Calculated properties

DFT (r2SCAN) predicts that the recoil ejection of SiCl from the surface of hydrogen-terminated silicon (100)-(2×1) with singly capped dimer atoms and 1.7 × 10¹⁴ cm⁻² of chlorine in place of hydrogen (whole SiCl group kicked along the outward surface normal, 3 Si–Si bonds to the surface, group's Si atom 1.95 Å below the topmost atom, 1.18 nm² cell, 0 K) (remark: Bader's method divides the host's own bonds unreliably) has a Bader charge of the kicked Si (before the kick) of 0.62 e and a mean Bader charge of the Si bonded to it (before the kick) of 0.25 e.